Computed values

SiH2Cl2 adsorbed on Cl-terminated Si(100)-(2×1) with one Cl per dimer atom (0.85 intact molecules per nm²) was studied in RPBE-D3//r2SCAN+rVV10 (remark: not checked against measurements), where its electronic adsorption energy ΔE_ads, exothermic negative equals -0.23 eV.
NH adsorbed on fluorinated monoclinic HfO2(-111), with 18.3 F per nm² (coverage 0.76 per nm², intact) was studied in ωB97M-V//r2SCAN+rVV10 (remark: not checked against measurements; the surface is metastable, as it has a lower form; a bond of the surface opens), where its electronic adsorption energy ΔE_ads, exothermic negative equals -1.45 eV.
atomic F adsorbed on α-cristobalite SiO2(101) with 4.9 Cl per nm² (adsorbate loading of 0.61 per nm²) was studied in rev-vdW-DF2//r2SCAN+rVV10 (remark: not checked against measurements; at best metastable, as a reacted form is lower in r2SCAN+rVV10), where its electronic adsorption energy ΔE_ads, exothermic negative equals -0.92 eV and its adsorption energy per half F2 molecule consumed, free F2 as reference equals 0.26 eV.
SiH3(NEt2) adsorbed on hydroxylated α-Al2O3(0001), with 15.3 bridging OH per nm² (0.73 intact molecules per nm²) was studied in HSE06-D3//r2SCAN+rVV10 (remark: not checked against measurements), where its electronic adsorption energy ΔE_ads, exothermic negative equals -0.82 eV.
Within rev-vdW-DF2, BCl3 over Mo(110) half covered by a (2×1) O adlayer in threefold hollows (0.89 intact molecules per nm²) (remark: not checked against measurements; at best metastable, as a reacted form is lower in r2SCAN+rVV10) is found to have an electronic adsorption energy ΔE_ads, exothermic negative of -0.42 eV.
Within r2SCAN+rVV10//rev-vdW-DF2, cyclo[CH2CH2CH2CH2CH2CH2CH2CH2] adsorbed on Rh(111) (remark: the same calculation in rev-vdW-DF2 missed its lab check; the slab's lower magnetic state isn't used) is found to have an adsorbate binding energy (negative = attractive) of -1.13 eV and a formation energy ΔEf with respect to gaseous CH4 and H2 of 5.05 eV.
Within rev-vdW-DF2//r2SCAN+rVV10, HfCp2Cl2 adsorbed on β-Si3N4(0001) with 6.0 NH2 and 6.0 NH per nm² (0.67 intact molecules per nm²) (remark: not checked against measurements) is found to have an electronic adsorption energy ΔE_ads, exothermic negative of -0.67 eV.
Within ωB97M-V//r2SCAN+rVV10, adsorbed SiCl4 on rutile TiO2(110) after fluorination to 5.2 terminal plus 5.2 bridging F per nm² (0.87 intact molecules per nm²) (remark: not checked against measurements; depends on the slab's thickness; the surface is metastable, as it has a lower form) is found to have an electronic adsorption energy ΔE_ads, exothermic negative of -0.40 eV.